First-principles data

[DD-PBE0 + transition-state theory with r²SCAN prefactors] interstitial H in non-crystalline Ga-Zn oxide of metal ratio Ga:Zn = 2:1, independent structural model 3 with 168 atoms (remark: a learned potential made the glass; the activation energy is too high, to judge by measurements): activation energy for defect diffusion (charge +1, 100–400 °C) = 1.32 eV, log10 of the diffusion pre-exponential factor D0 in cm²/s, charge state +1, 100 to 400 °C = -1.8
[HSE06 hybrid DFT] diamond cubic Si (space group Fd-3m), Ge on Si's site next to interstitial H, charge 0, spin 1/2, about C3v symmetry, nucleus: Si with 4 Si at 2.33 to 2.36 Å, 3.52 Å from the atom with the most spin, mean of 3 alike (remark: this charge is never the stable one; probably depends on the cell's size; rough, as it's sensitive to the k-mesh; the isotropic part lacks core polarization): isotropic hyperfine constant a(²⁹Si) = -9.65 MHz, silicon-29 dipolar hyperfine coupling constant (A∥ − A_iso)/2 = 0.61 MHz
[optB88-vdW//r²SCAN+rVV10] bare Mo(110), reaction Mo(PhEt)2 → Mo(PhEt)* + PhEt* (Mo(PhEt)2 = bis(ethylbenzene)molybdenum) at a full inhibitor layer of butylphosphonic acid (bound by BuPO3H2 → PC4H10O3* + ½ H2; 5.9 per nm²), 1.54 nm² cell (remark: not checked against measurements; a structure isn't fully relaxed; a surface atom is drawn up, over an unknown barrier; from a constrained structure, not a true saddle; its electronic state is in doubt): TS energy relative to separated reactants = 8.16 eV, transition-state energy relative to the adsorbed state = 8.85 eV, ΔETS = ETS(with inhibitor) − ETS(without inhibitor), best site on each surface = 11.08 eV
[HSE06 ΔSCF on r²SCAN geometries] melt-quenched amorphous InGaZnO4 (quench rate 3 K/ps), In atom (neighbours O at 2.09, 2.11, 2.11, 2.16 and 2.39 Å; nearest metal Zn at 3.13 Å; 3.92 Å from the defect) at interstitial H (charge +1; as a hydroxyl; nearest metals Zn at 2.3 Å, Ga at 2.4 Å, Zn at 2.4 Å, In at 2.6 Å and Zn at 2.7 Å) (remark: not checked against measurements; a learned potential made the glass; without the cell's charged background, about 0.2 eV higher per unit of positive charge): XPS chemical shift ΔEb of the In 3d level relative to its mean in the defect-free film = 0.37 eV